First-principles data

We ran ωB97X-D3(BJ) on gaseous Hf(NMe2)3(OiPr)⁺ (doublet, cation of: tris(dimethylamido)(isopropoxo)hafnium) and found that its maximum N-Hf-O angle is 118 deg.

When gaseous Hf(NMe2)3(OH)⁺ (doublet, cation of: tris(dimethylamido)(hydroxo)hafnium) is calculated with ωB97X-D3(BJ), the maximum N-Hf-O angle is 119 deg.